Calculated properties

At the GGA-PBEsol level, a neutral boron vacancy defect (Vac$_\text{B}$) in Zr$_2$MoB$_6$ (P6/mmm) (27-atom cell, from the pure elements) shows a formation enthalpy of 1.62 eV.

At the r2SCAN+D3(BJ)-ATM level, a neutral carbon vacancy defect (Vac$_\text{C}$) (site 3 of 3) in NbSi$_4$C$_5$ (I-4m2) (50-atom cell, from the pure elements) (remark: doubtful: it includes the strain energy of another functional's geometry) shows a formation enthalpy of 0.41 eV.

At the GGA-PBEsol level, a neutral oxygen vacancy defect (Vac$_\text{O}$) (next to 1 Mg and 2 Ti) in SrMg$_2$Ti$_2$O$_7$ (Imm2) (24-atom cell, from the pure elements) shows a formation enthalpy of 5.64 eV.

At the HSE level, neutral antisite antimony on the gallium sublattice (Sb$_\text{Ga}$) (site 2 of 4) in Ga$_8$AsSb$_7$ (P2) (32-atom cell, from the pure elements) (remark: doubtful: it includes the strain energy of another functional's geometry) shows a formation enthalpy of 2.36 eV.

According to r2SCAN+D3(BJ), a neutral V-on-P antisite in a sheet of VPO5 (28-atom cell, from the pure elements) has a formation enthalpy of 0.14 eV.

At the HSE06+D3(BJ) level, a neutral vanadium vacancy defect (Va$_\text{V}$) (next to 2 S and 4 Se) in MoVS$_3$Se (Pmm2) (24-atom cell, from the pure elements) (remark: doubtful: it includes the strain energy of another functional's geometry) shows a formation enthalpy of 5.80 eV.

According to r²SCAN, a neutral Sn vacancy (site 1 of 4) in a sheet of MgSn4ZnO6 (36-atom cell, from the pure elements) has a formation enthalpy of 2.89 eV.

At the GGA-PBEsol level, neutral hydrogen at an interstitial site (H$_\text{i}$) in In$_5$Al (Cmmm) (36-atom cell, In-rich) (remark: doubtful) shows a formation enthalpy of 0.41 eV.

According to r²SCAN, a neutral Fe vacancy (next to 8 Fe) in Fe5Co2Ni (I4/mmm) (32-atom cell, from the pure elements) has a formation enthalpy of 1.81 eV.

At the PET-MAD-S 1.6 (machine-learned potential) level, neutral hydrogen at an interstitial site (H$_\text{i}$) in Hf$_3$GaN (Cmcm) (30-atom cell, from the pure elements) shows a formation enthalpy of -0.40 eV.

According to optB88-vdW, a neutral strontium vacancy defect (Vac$_\text{Sr}$) in SrAuF$_4$ (I4/mcm) (24-atom cell, from the pure elements) (remark: doubtful: it includes the strain energy of another functional's geometry) has a formation enthalpy of 10.14 eV.

At the PET-OMat-S (machine-learned potential) level, a neutral magnesium vacancy defect (Vac$_\text{Mg}$) in MgPt$_6$Bi (P4/mmm) (32-atom cell, from the pure elements) shows a formation enthalpy of 3.15 eV.

At the r²SCAN level, a neutral antimony vacancy defect (Vac$_\text{Sb}$) in SrCa$_8$Sb$_6$ (R-3) (30-atom cell, from the pure elements) shows a formation enthalpy of 4.09 eV.

At the LDA level, a neutral antimony vacancy defect (Vac$_\text{Sb}$) in Cs$_2$AuSb (Cmcm) (32-atom cell, from the pure elements) (remark: doubtful: it includes the strain energy of another functional's geometry) shows a formation enthalpy of 3.13 eV.

According to HSE, neutral hydrogen at an interstitial site (H$_\text{i}$) in sodium yttrium oxide (C2/c) (32-atom cell, from the pure elements) (remark: doubtful: it includes the strain energy of another functional's geometry) has a formation enthalpy of 2.76 eV.

At the HSE level, a neutral Ru vacancy (6-fold site) in La8Ru3Pt2 (P-1) (26-atom cell, from the pure elements) (remark: doubtful: it includes the strain energy of another functional's geometry) shows a formation enthalpy of 0.52 eV.

At the SOGGA11 level, a neutral boron vacancy defect (Vac$_\text{B}$) in MgRh$_2$PtB (P4/mmm) (30-atom cell, from the pure elements) (remark: doubtful: it includes the strain energy of another functional's geometry) shows a formation enthalpy of 0.73 eV.

At the r2SCAN+rVV10 level, a neutral native fluorine interstitial (F$_\text{i}$) in Fr$_2$CuF$_6$ (Fm-3m) (36-atom cell, from the pure elements) (remark: doubtful: the cells may differ in a second way, such as a distortion that only some of them made, so their differences needn't come from the stated change) shows a formation enthalpy of 0.34 eV.

According to LDA, neutral antisite manganese on the sulfur sublattice (Mn$_\text{S}$) in manganese(II) fluorosulfate (P-3) (33-atom cell, from the pure elements) (remark: doubtful: it includes the strain energy of another functional's geometry) has a formation enthalpy of 0.06 eV.

At the r²SCAN level, a neutral Rh-on-Sn antisite in Sc5Rh4Sn (P4/mmm) (40-atom cell, from the pure elements) (remark: doubtful) shows a formation enthalpy of -0.29 eV.

At the HSE level, neutral antisite nickel on the boron sublattice (Ni$_\text{B}$) in HfNi$_2$B$_2$ (I4/mmm) (25-atom cell, from the pure elements) (remark: doubtful: it includes the strain energy of another functional's geometry) shows a formation enthalpy of 2.03 eV.

According to r²SCAN, neutral antisite rhodium on the ruthenium sublattice (Rh$_\text{Ru}$) in RuRhTe$_4$ (P2$_1$/c) (24-atom cell, from the pure elements) has a formation enthalpy of -0.11 eV.

At the r2SCAN+D3(BJ)-ATM level, a neutral native vanadium interstitial in BeV$_2$O$_6$ (C2) (36-atom cell, from the pure elements) (remark: doubtful: it includes the strain energy of another functional's geometry) shows a formation enthalpy of -3.12 eV.

According to HSE, a neutral Hf-on-Al antisite (site 1 of 2) in Hf2Zr2Al3 (Cmmm) (28-atom cell, from the pure elements) (remark: doubtful: it includes the strain energy of another functional's geometry) has a formation enthalpy of 2.56 eV.